{"compound": "hexagonal ordered Mg0.5Zn0.5I", "space_group": "P63/mmc", "system": "keeping the MgHgI2 lattice", "method": "PBEsol", "remark": "without LO-TO splitting", "highest-frequency Γ mode without LO–TO splitting [cm⁻¹]": 295}
{"compound": "orthorhombic PbSn3Te3Se", "space_group": "Amm2", "method": "SG4", "remark": "doubtful: the cell and its end members may not have kept one structure", "ΔH_mix relative to PbSn3Te4 (Cmmm) and PbSn3Se4 (Cmmm) [meV/atom]": 7.524}
{"compound": "tetragonal Li2AgAsS4", "space_group": "I-42m", "system": "+4.5% (100) biaxial strain", "method": "r²SCAN", "volume [Å³ per atom]": 22}
{"compound": "KMnSe2", "space_group": "I-4m2", "method": "vdW-DF-cx", "remark": "doubtful: it includes the strain energy of another functional's geometry", "E_f [eV atom⁻¹]": -0.6}
{"compound": "monoclinic RbKZnSn", "space_group": "P21/m", "system": "+2.4% (001) biaxial strain", "method": "CHGNet 0.3.0+D3(BJ) (machine-learned potential)", "remark": "doubtful: it relaxed to a cell whose proportions differ from the given one's by over 8%; without LO-TO splitting", "highest-frequency Γ mode without LO–TO splitting [cm⁻¹]": 161}
{"compound": "tetragonal Ti5Cr", "space_group": "P4/mmm", "method": "HSE06", "density of states within about 0.2 eV of the Fermi energy [states/eV per atom]": 1.052}
{"compound": "Y2SeO5", "space_group": "Aem2", "system": "on the lattice of Bi2SeO5", "method": "HISS+SOC", "theoretical VBM–CBM gap [eV]": 6.0}
{"compound": "monoclinic Y6C3SeS2", "space_group": "C2/m", "method": "HSE06", "volume [Å³ per atom]": 19}